First-principles data

With r2SCAN meta-GGA, we obtain for interstitial Cr in Ga3AlP4 [P-43m] (an ordered alloy) a Q_Bader(Cr), q = +2 of 0.96 e, a Q_Bader(Cr), q = +1 of 0.80 e and a Q_Bader(Cr), q = 0 of 0.74 e.
Calculations on a top Cr atom (originally bonded to 5 O) carrying 3 HCOO (the surface has 3 H on its O atoms) on Cr2O3 (01-12) surface, no adsorbates (1.32 nm² surface cell) with r2SCAN+rVV10 (remark: a state may be metastable) yield an atomic charge of Cr from Bader analysis of 1.87 e, a total net charge on the ligands (Bader) of -2.13 e, an outward relaxation of the Cr atom of 1.17 angstrom, a shortest bond length between the Cr atom and the surface of 1.88 angstrom and a no. of Cr-surface bonds left of 3.